Compound  System  Functional  Remark  Result
reaction Ru(C6H6)(chd)* → Ru(cyclo[CH2CHCHCHCHCH])(C6H6)* + H* on Ru(0001) precovered with 3.8 NH per nm²  1.59 nm² cell, chd: 1,3-cyclohexadiene  harmonic transition-state theory on optB88-vdW//rev-vdW-DF2  the same calculation in rev-vdW-DF2 missed its lab check on clean surfaces' barriers; any barrier to entering the layer is left out; may be too fast, as any rise to the separated fragments isn't counted  log10 of the reaction probability per collision from the gas (300 °C, if the layer doesn't block it) -3.8
N2H4* → NH2NH* + H* on Ir(111) already carrying 7.8 × 10¹⁴ NH/cm²  surface cell area 1.03 nm²  harmonic transition-state theory on rev-vdW-DF2  this method missed its lab check on clean surfaces' barriers; any barrier to entering the layer is left out  log10 of the reaction probability per collision from the gas (300 °C, if the layer doesn't block it) -4.0
N2H4* → 2 NH2* step on Mo(110) bearing an adlayer of 1.7 (CH3)3CN/nm²  surface cell area 1.75 nm²  harmonic transition-state theory on RPBE//rev-vdW-DF2  any barrier to entering the layer is left out  log10 of the reaction probability per collision from the gas (300 °C, if the layer doesn't block it) 0.0
CH3OH* → CH3O* + H* on Rh(111) already carrying 3.0 × 10¹⁴ CH2CHCH2/cm²  surface cell area 1.01 nm²  harmonic transition-state theory on RPBE//rev-vdW-DF2  any barrier to entering the layer is left out  log10 of the reaction probability per collision from the gas (300 °C, if the layer doesn't block it) -12.9
reaction Cu(dmap)2* → Cu(CH3N(CH3)CH2CH(CH2)O)(dmap)* + H* on Al-terminated θ-CuAl2(001) precovered with 21.9 Cu per nm²  1.83 nm² cell, dmap: 1-dimethylamino-2-propoxide  harmonic transition-state theory on r2SCAN+rVV10//rev-vdW-DF2  the same calculation in rev-vdW-DF2 missed its lab check on clean surfaces' barriers; the layer has a lower arrangement that the search missed; the barrier may be far too high, as the path may not begin at the reactant's lowest pose; the surface itself rearranges; the layer rearranges into a lower form than its reference; the layer is metastable; may be too fast, as any rise to the separated fragments isn't counted  log10 of the reaction probability per collision from the gas (300 °C) 0.0